Calculated properties

We ran RPBE//rev-vdW-DF2 on CH3CH2I on the Ru(0001) surface at a 2,4-dimethylpentadienyl precoverage of 1.3 nm⁻² (1.59 nm² cell, dmpd: 2,4-dimethylpentadienyl) (remark: the same calculation in rev-vdW-DF2 missed its lab check on clean surfaces; the clean surface's cell may differ in width) and found that its adsorption energy difference from the bare surface (positive if weaker) is 0.20 eV.
When CH3CHOH(ads) on CO-precovered Mo(110) with a CO areal density of 10.7 × 10^14 cm⁻² (cell cross-section 1.12 nm^2) is calculated with RPBE//rev-vdW-DF2 (remark: the same calculation in rev-vdW-DF2 missed its lab check on clean surfaces; includes a transfer of charge that depends on the cell, and is probably overstated; it binds differently on the clean surface), the adsorption energy difference from the bare surface (positive if weaker) is 0.58 eV.
When RhCp(CO)2 adsorbed on Rh(211) precovered with 7.9 NH per nm² (cell cross-section 1.78 nm^2) is calculated with optB88-vdW//rev-vdW-DF2 (remark: the same calculation in rev-vdW-DF2 missed its lab check on clean surfaces; an adsorbate's ring lies on the surface, and has nearly left its metal; a bond is so stretched that an adsorbate may be little more than its pieces; it may split as it lands), the adsorption energy difference from the bare surface (positive if weaker) is 1.79 eV.
When the COOH adsorbate on Ir(111) precovered with ethylcyclopentadienyl at an areal density of 1.2 nm⁻² (cell cross-section 1.61 nm^2) is calculated with RPBE//rev-vdW-DF2 (remark: the same calculation in rev-vdW-DF2 missed its lab check on clean surfaces; the clean surface's cell may differ in width), the adsorption energy difference from the bare surface (positive if weaker) is 0.12 eV.